r2SCAN with HSE06 band edges predicts that Fe on B's site in BN (F-43m) (remark: less sure for a partly filled d or f shell; the host's gap may be too narrow; this method missed its lab check) has a (+/0) donor level above the valence band of 2.25 eV, a (+/0) donor level below the conduction band of 3.54 eV, a (0/-) acceptor level above the valence band of 3.57 eV and a (0/-) acceptor level below the conduction band of 2.22 eV.
r2SCAN+rVV10 on r2SCAN geometries predicts that interstitial Ni in amorphous Al<sub>2</sub>O<sub>3</sub> (lowest-energy site per supercell, averaged over supercells) (remark: not checked against measurements; a learned potential made the glass) has a (2+/+) double donor level above the valence band of 2.00 eV, a (+/0) donor level above the valence band of 3.15 eV and a (0/-) acceptor level above the valence band of 3.99 eV.
HSE06 gives substitutional N at the O site in a-InGaZnO with In:Ga:Zn = 2:1:3 (site average) (remark: a learned potential made the glass; not checked against measurements, and a related check on crystals missed) a (+/-) transition level above the valence band of 1.61 eV.
HSE06 predicts that a B interstitial defect in GeAsSe (Pnna, #52) (remark: a lower state may be missing; the guest may have taken a host atom's site; this method missed its lab check) has a (+/-) transition level above the valence band of 1.57 eV and a (+/-) transition level below the conduction band of 0.74 eV.
DD-RSH-CAM + a hydrogenic model with r2SCAN's band mass predicts that Y at the Zn position in indium gallium zinc oxide (R3m, #160) (remark: the host's gap may be too wide; this method missed its lab check) has a (+/0) donor level above the valence band of 4.44 eV and a (+/0) donor level below the conduction band of 0.03 eV.
HSE06 gives O_i in a-In-Ga-O (In:Ga = 3:1) (site with a peroxide configuration at q = 0, O–Ga and O–In bonds of 1.96 and 2.20 Å on one O and 1.88 and 2.56 Å on the other, respectively) (remark: a learned potential made the glass; not checked against measurements, and a related check on crystals missed; one site in one model) a (0/2-) transition level above the valence band of 1.61 eV.
r2SCAN+rVV10 with spin–orbit coupling predicts that O<sub>2</sub>_S in free-standing monolayer 1T-HfS<sub>2</sub> (remark: depends on the cell's size; one charge is never the lowest in HSE06 (negative U); such values missed their lab check) has a (0/-) acceptor level above the valence band of 1.55 eV, a (0/-) acceptor level below the conduction band of 0.01 eV and a (0/-1) transition level referenced to vacuum of -5.09 eV.
r2SCAN predicts that the vacancy-vacancy pair (V<sub>O</sub>–V<sub>O</sub>) in hexagonal germanium oxide (lowest formation energy configuration for each q) (remark: its two charges lie on unlike sites or axes; not checked against measurements) has a (0/-) acceptor level above the valence band of 4.16 eV, a dε(0/-1)/dP, referenced to the VBM of 63 meV/GPa and a pressure coefficient of E<sub>C</sub> − ε(0/-1) of -21 meV/GPa.
r2SCAN gives the C-H pair (C<sub>O</sub>–H<sub>i</sub>) in cubic indium sesquioxide (lowest formation energy configuration for each q) (remark: not checked against measurements) a (+/-) transition level above the valence band of 1.67 eV, a dε(+1/-1)/dP, referenced to the VBM of -5 meV/GPa and a pressure coefficient of E<sub>C</sub> − ε(+1/-1) of 38 meV/GPa.
HISS gives the O vacancy in hexagonal lanthanum(III) oxide (P-3m1, #164) (O site type: 6 × La at mean 2.73 Å, spin polarization 1 μB at q = +1 and 0 μB at q = 0) (remark: this method missed its lab check) a (+/0) donor level above the valence band of 4.69 eV and a (+/0) donor level below the conduction band of 1.20 eV.
r2SCAN+rVV10 with spin–orbit coupling gives the adsorbed O atom on suspended monolayer SnS with the puckered, black-phosphorus-like structure (remark: an unsure charge correction; such values missed their lab check) a (2+/0) transition level above the valence band of -0.18 eV, a (2+/0) transition level below the conduction band of 1.96 eV, a (+2/0) transition level referenced to vacuum of -5.14 eV, a (0/2-) transition level above the valence band of 1.35 eV, a (0/2-) transition level below the conduction band of 0.44 eV and a (0/-2) transition level referenced to vacuum of -3.61 eV.
r2SCAN+rVV10 with spin–orbit coupling gives the adsorbed Se atom on suspended monolayer SnSe with the puckered, black-phosphorus-like structure (remark: such values missed their lab check) a (2+/0) transition level above the valence band of -0.30 eV, a (2+/0) transition level below the conduction band of 1.60 eV, a (+2/0) transition level referenced to vacuum of -4.95 eV, a (0/2-) transition level above the valence band of 0.93 eV, a (0/2-) transition level below the conduction band of 0.37 eV and a (0/-2) transition level referenced to vacuum of -3.71 eV.